Simulation summary

[rev-vdW-DF2] bond-breaking step MoO2F2* → MoOF2* + oxygen adatom on molybdenum (110) with a preadsorbed CO density of 10.7 nm⁻², 1.12 nm² of surface per periodic cell (remark: this method missed its lab check on clean surfaces' barriers; the layer rearranges into a higher form than its reference, and a lower one may exist; the clean surface was searched harder than the layer): ΔETS relative to the clean surface (gas-phase reference for both) = 2.53 eV
[rev-vdW-DF2] step RuCl2(CO)3* + Al* → RuCl(CO)3* + AlCl* on Ru(0001) with a preadsorbed Al coverage of 13.2 nm⁻², 1.59 nm² of surface per periodic cell (remark: this method missed its lab check on clean surfaces' barriers; the surface itself rearranges; the search may have missed a lower arrangement of the layer; only an estimate, as no saddle converged; the clean surface's cell may differ in width): ΔETS relative to the clean surface (gas-phase reference for both) = 1.19 eV
[optB88-vdW//rev-vdW-DF2] reaction SiH4* → SiH3* + H* on Si-terminated PtSi(011) (axes b < a < c) precovered with 3.8 CH2CHCH2 per nm², 1.58 nm² of surface per periodic cell (remark: the same calculation in rev-vdW-DF2 missed its lab check on clean surfaces' barriers; the barrier may be too low, as DFT didn't follow the whole path; it binds differently on the clean surface): ΔETS relative to the clean surface (gas-phase reference for both) = 0.13 eV
[optB88-vdW//rev-vdW-DF2] reaction Ir(C2H4)2(acac)* → Ir(CH3C(O)CC(CH3)O)(C2H4)2* + H* on Ir(111) precovered with 11.2 Al per nm², 1.61 nm² cell, acac: acetylacetonate (remark: the same calculation in rev-vdW-DF2 missed its lab check on clean surfaces' barriers; the barrier may be too high, as the path starts above the reactants' lowest state; the surface itself rearranges; the search may have missed a lower arrangement of the layer; the clean surface's value is doubtful; it binds differently on the clean surface): ΔETS relative to the clean surface (gas-phase reference for both) = -0.21 eV
[rev-vdW-DF2] decomposition of SiHCl3* to SiCl3* + H* over Co/Si-terminated CoSi(100) in the presence of preadsorbed atomic chlorine (8.5 atoms/nm²), 1.17 nm² of surface per periodic cell (remark: this method missed its lab check on clean surfaces' barriers; the layer rearranges into a higher form than its reference, and a lower one may exist; it binds differently on the clean surface; the clean surface's value is doubtful): ΔETS relative to the clean surface (gas-phase reference for both) = 2.74 eV
[rev-vdW-DF2] Rh(acac)(CO)2* → Rh(acac)(CO)* + CO* on Rh(111) (Al precoverage 11.4 nm⁻²), 1.57 nm² cell, acac: acetylacetonate (remark: this method missed its lab check on clean surfaces' barriers; the layer has a lower arrangement that the search missed; the surface itself rearranges; the search may have missed a lower arrangement of the layer; it binds differently on the clean surface): ΔETS relative to the clean surface (gas-phase reference for both) = -0.40 eV
[optB88-vdW//rev-vdW-DF2] SiH2Cl2* → SiHCl2* + H* on Si-terminated Mo3Si(110) with 8.9 Si/nm² preadsorbed, 1.35 nm² of surface per periodic cell (remark: the same calculation in rev-vdW-DF2 missed its lab check on clean surfaces' barriers; it binds differently on the clean surface): ΔETS relative to the clean surface (gas-phase reference for both) = 1.12 eV
[r2SCAN+rVV10//rev-vdW-DF2] Si2Cl6(ad) → 2 SiCl3(ad) on Si-terminated TaSi2(10-12), precovered with 5.2 I per nm², 1.53 nm² of surface per periodic cell (remark: the same calculation in rev-vdW-DF2 missed its lab check on clean surfaces' barriers; only an estimate, as no saddle converged; it binds differently on the clean surface): ΔETS relative to the clean surface (gas-phase reference for both) = 1.61 eV